Simulation summary

* GaAl7N8 (Cm), Hf on Al's site, an ordered alloy, on the 4b site with 4 N neighbours at a mean 1.89 Å: DD-RSH-CAM (remark: a lower state may be missing; a further charge may be stable; this method missed its lab check) highest stable defect charge state 1 e
* acetic acid adsorbed on Ru(0001), with a quarter layer of O in hcp hollows (2×2), molecularly adsorbed at 0.99 per nm²: rev-vdW-DF2 length of the shortest adsorbate-to-surface O-Ru bond 2.13 Å
* clean Si(001)-(2×1) with rebonded SB steps, reaction AsH3(g) → AsH2* + H* (dissociative adsorption) at two neighbouring rebonded atoms at a step's foot (bare Si and bare Si), lateral cell area of 4.73 nm²: transition-state theory on RPBE//r2SCAN+rVV10 (remark: r2SCAN+rVV10 missed its lab check on barriers; the steps were kept buckled, though a level form with spins is lower in some methods) base-10 logarithm of the per-site rate (s⁻¹, per free site) of barrier crossing from the gas at 1 Torr and 400 °C 1.5, base-10 logarithm of the per-site rate (s⁻¹, per free site) of barrier crossing from the gas at 1 Torr and 600 °C 1.8, base-10 logarithm of the per-site rate (s⁻¹, per free site) of barrier crossing from the gas at 1 Torr and 800 °C 2.0, base-10 logarithm of the per-site rate (s⁻¹, per free site) of barrier crossing from the gas at 1 Torr and 1000 °C 2.2
* amorphous SiO2 with 4.1 OH per nm², tricarbonyl(1,3-cyclohexadiene)ruthenium adsorbed on a full inhibitor layer of butylphosphonic acid (bound by BuPO3H2 + OH* → PC4H10O3* + H2O; 3.4 per nm²), less one molecule per cell,, 1.45 nm² cell: transition-state theory on r2SCAN+rVV10 (remark: not checked against measurements; one patch of a glass that a learned potential made; the slab has a lower form; with estimated vibrations) Arrhenius Ea for molecular desorption at 250 °C 0.73 eV, base-10 logarithm of the Arrhenius A factor for non-dissociative desorption in s⁻¹ at 250 °C 18.1, common logarithm of k_des in s⁻¹ for the molecularly adsorbed species leaving intact at 150 °C 9.4, common logarithm of k_des in s⁻¹ for the molecularly adsorbed species leaving intact at 250 °C 11.1, common logarithm of k_des in s⁻¹ for the molecularly adsorbed species leaving intact at 350 °C 12.2
* (Mg, La) co-substituted perovskite CaTiO3 (1 Mg on Ti sites and 2 La on Ca sites per 8 formula units), lowest-energy configuration found, zero stress, space group P1, pseudocubic axes with a ≤ b ≤ c: DFT (LDA) (remark: the same calculation in PBEsol on the r2SCAN+rVV10 structure missed its lab check) optical dielectric constant along the a axis 5.91, bb component of the electronic dielectric tensor 5.91, c-axis electronic dielectric constant 5.85
* a-Al2O3 with OH coverage of 7.2 nm⁻², C atom (in C3H7Cl2Si; bonded to 2 H and 2 C) of reacted Si(nPr)Cl3 (split into C3H7Cl2Si (on O) and Cl (with no bond to the surface)), surface coverage 0.90 nm⁻²: PBEsol ΔSCF on r2SCAN+rVV10 geometries (remark: not checked against measurements; one small patch, and a learned potential made the glass; the surface is metastable, as it has a lower form; other products may be lower) core-level C 1s binding-energy shift (relative to C bonded to 2 H and 2 C in gaseous Si(nPr)Cl3) -0.99 eV
* clean (111) surface of iridium, Ta atom (bonded to 5 N, and to 2 Ir of the surface) of intact adsorbed Ta(NMe2)5, surface coverage 0.98 nm⁻²: r2SCAN on r2SCAN+rVV10 geometries (remark: partly dissociated, with a bond stretched by over 18%) atoms-in-molecules (AIM) charge on Ta in the ground state 2.36 e, Bader charge on Ta in the core-hole state, including the charge of the hole 1.91 e, core-hole-induced increase in the adsorbate's Bader electron count (overestimates CT) 1.09
* low-density amorphous structure of InGaZnO4 at 5.24 grams per cubic centimetre, Zn atom (neighbours O at 1.89, 1.90 and 1.99 Å; nearest metal In at 3.30 Å; 2.07 Å from the defect) at an O vacancy (charge +2; the missing O was bonded to 1 Ga and 2 Zn; nearest metals Zn at 2.1 Å, Zn at 3.1 Å, Zn at 3.3 Å, Zn at 3.4 Å and In at 3.4 Å): DFT-r2SCAN (remark: such values missed their lab check; a learned potential made the glass; includes a lasting rearrangement of the glass) ⁶⁷Zn quadrupolar coupling constant C_Q 47.2 MHz, asymmetry parameter of the nuclear quadrupole interaction 0.59
* anatase (TiO2), tin-on-titanium substitution, charge +1, spin 1/2, about C2v symmetry, nucleus: Ti with 6 O at 1.81 to 2.13 Å, 2.13 Å from the atom with the most spin, mean of 2 alike: r2SCAN on HSE06 geometries (remark: in a test radical the isotropic part was over 25% off the all-electron value) ⁴⁷Ti isotropic hyperfine coupling constant 4.05 MHz, ⁴⁷Ti anisotropic hyperfine coupling b (A∥ = a + 2b) -0.18 MHz
* AlSb (F-43m), slip by 1/2[1-10] on (111), in the glide set: LDA on r2SCAN geometries (remark: not checked against measurements) unstable SFE with out-of-plane relaxation only 2917 mJ/m²
* cyclic adsorbate cyclo[CCCH2CH2CCHCH2CH] on a Rh(211) slab: RPBE//rev-vdW-DF2 (remark: the same calculation in rev-vdW-DF2 missed its lab check) formation energy referenced to gas-phase CH4 and H2 10.29 eV
* BaCu2Ga (R-3m), r2SCAN structure: HSE06 + Boltzmann transport with a constant mean free path (remark: the same calculation in r2SCAN missed its lab check; so anisotropic that a polycrystal's value can lie far from the mean) low-field ordinary Hall constant at 295 K for a field applied along the a direction (positive if hole-like) 2.19 ×10⁻¹⁰ m³/C, normal Hall coefficient at 295 K in a weak magnetic field parallel to c (negative for n-type conduction) 3.84 ×10⁻¹⁰ m³/C, direction-averaged ordinary low-field Hall coefficient RH at 295 K (negative for electrons) 2.74 ×10⁻¹⁰ m³/C
* NH2/NH-terminated β-Si3N4(0001) (6.0 NH2 nm⁻², 6.0 NH nm⁻²), band of the symmetric N-H stretch of weakly hydrogen-bonded NH2 bonded to Si (3 modes per cell) at the reacting site before the step N-H* + Hf(OMe)4 → N-Hf(OMe)3* + MeOH, A_cell = 1.5 nm²: rev-vdW-DF2 (remark: such values missed their lab check in r2SCAN+rVV10) mean harmonic wavenumber weighted by IR intensity 3392 1/cm
* interstitial N at the (113) TB in C54-type TiSi2, solute coverage of one atom per 0.72 nm², a < b < c setting: RPBE (remark: not checked against measurements; the fracture surfaces are metastable) Rice-Wang change in cleavage work per impurity atom (negative when embrittling), impurity left in place on cleavage 0.48 eV
* one F atom replacing one O atom in amorphous In-Ga-Zn oxide (In:Ga:Zn atomic ratio 2:1:2), where the removed O had bonds to Ga (1.94 Å), Zn (1.98 and 1.99 Å) and In (2.22 Å): HSE06 (relaxed in HSE06) (remark: a learned potential made the glass; not checked against measurements; one site in one model) energy of the oxygen vacancy filling reaction with half a molecule of F2 (defect charge 0 unfilled and +1 filled, Fermi level at the conduction band minimum, negative if favoured) -4.85 eV
* gaseous BiMe⁺, doublet, cation of: methylbismuth: ωB97X-D3(BJ) zero-point energy EZP 0.928 eV, harmonic wavenumber of the lowest-frequency vibration 499 1/cm, highest harmonic vibrational frequency 3158 1/cm
* amorphous In-Ga-O with In:Ga = 1:2, In atom (neighbours O at 2.09, 2.15, 2.18 and 2.20 Å; nearest metal Ga at 3.23 Å; 1.9 Å from the defect) with the most spin in its sphere at an O vacancy (charge +1; the missing O was bonded to 1 In and 2 Ga; nearest metals In at 1.9 Å, Ga at 1.9 Å, Ga at 2.3 Å, Ga at 3.1 Å and Ga at 3.7 Å): HSE06 on r2SCAN geometries (remark: a learned potential made the glass; this form is never the stable one in HSE06) s-channel spin population in the atom's projector augmented-wave sphere 0.085 electrons, p-orbital spin population in the atom's PAW sphere 0.054 electrons, d contribution to the atomic spin moment inside the PAW sphere 0.015 electrons
* Cl on O's site in amorphous Ga-Zn oxide (Ga:Zn = 1:5), at an O site originally bonded to Zn at 1.96 Å, Zn at 2.00 Å, Zn at 2.02 Å, Zn at 2.03 Å: HISS (remark: a learned potential made the glass; not checked against measurements; one site in one model) energy of the oxygen vacancy filling reaction with half a molecule of Cl2 (defect charge 0 unfilled and +1 filled, Fermi level at the conduction band minimum, negative if favoured) -1.97 eV, energy of the oxygen vacancy filling reaction with half a molecule of Cl2 (defect charge +2 unfilled and +1 filled, Fermi level at the conduction band minimum, negative if favoured) -3.93 eV
* a-Al2O3 between two TaN(001) contacts (4.8 extra O/nm²), O atom (bonded to 3 Al at 1.76 to 1.80 Å; bonded to the added Al; 2.0 Å into the amorphous Al2O3 from the electrode's outer plane) at Al on Ta's site (0.3 Å outside the electrode's outer plane) in a stack: PBEsol ΔSCF on r2SCAN geometries (remark: atoms' shifts narrowly missed their lab check; one small model of the interface; the stack has a lower, rebuilt form; the shift's zero is unsure by a few tenths of an eV) O 1s core-level shift (CLS) referenced to the average binding energy 3 to 5.5 Å from the metal in amorphous Al2O3 with the defect absent 0.33 eV, initial-state term of ΔEB(O 1s) relative to the mean EB at 3–5.5 Å from the metal in defect-free amorphous Al2O3 0.54 eV, O 1s core-level shift due to final-state effects, taking as reference the mean line 3 to 5.5 Å from the metal in the defect-free amorphous Al2O3 layer -0.21 eV
* Mg1 O1, phosphorus interstitial defect: DFT-r2SCAN (remark: the spin is unsure; a lower state may be missing; the guest may have taken a host atom's site) number of unpaired electrons per defect of charge -3 0.0
* Al1 N1, carbon-on-aluminum substitution, -1 charge state, C relaxed off-center, excluding scattering by free carriers, orientationally averaged: HSE06 (partly with r2SCAN force constants) + T-matrix and Boltzmann transport (remark: the same calculation in r2SCAN missed its lab check on dopants that give free carriers; the defect's scattering is probably a little low) lattice thermal conductivity at 300 K for a defect concentration of 1 × 10¹⁷ cm⁻³ 340 W/m·K, lattice component of the thermal conductivity at 300 K with 1 × 10¹⁸ defects per cm³ 335 W/m·K, lattice thermal conductivity (LTC) with 1 × 10^19 defects/cm^3 at T = 300 K 298 W/m·K, κph (T = 300 K, N_def = 1 × 10²⁰ cm⁻³) 177 W/m·K, phonon thermal conductivity at 300 K and a defect density of 1 × 10²¹ cm⁻³ 67.3 W/m·K
* amorphous Ga-Zn-O with Ga:Zn = 1:1, H atom (neighbours Zn at 1.69 Å (which has 3 O), Zn at 1.69 Å (3 O); nearest O at 2.68 and 2.79 Å) at an O vacancy holding one H (charge 0; as H on metal; the missing O was bonded to 2 Ga and 2 Zn; nearest metals Zn at 1.9 Å, Zn at 2.0 Å, Ga at 2.4 Å, Ga at 2.4 Å and Zn at 3.1 Å): LAK on r2SCAN geometries (remark: not checked against measurements; a learned potential made the glass; this form is never the stable one in HSE06) isotropic ¹H HFCC 9 MHz, ¹H A-tensor principal value (smallest by absolute value) 7.8 MHz, principal ¹H hyperfine coupling constant of intermediate magnitude 8.3 MHz, largest-magnitude principal value of the ¹H hyperfine tensor 10.9 MHz
* wurtzite ZnO doped with 50% Mg on the cation sites, (0001) film, +3% epitaxial strain, one Zn24Mg24O48 SQS supercell: HSE06 on r2SCAN+rVV10 geometries (remark: this method missed its lab check) theoretical E_gap (counting any defect levels) 3.62 eV
* gas-phase ion-pair formation e⁻ + GeCl2(NEt2) → GeCl2⁻ + NEt2⁺ (rearranged) + e⁻: r2SCAN-D4//ωB97X-D3(BJ) (remark: not checked against measurements) thermodynamic threshold energy at 0 K 4.96 eV